Computed values

DFT-r2SCAN run on AlB₂N₃ in Cmc2₁, orthorhombic, at 4 GPa finished: maximum distance from B to its first-shell neighbors = 1.633 angstrom, volume strain ε_V = -1.322 %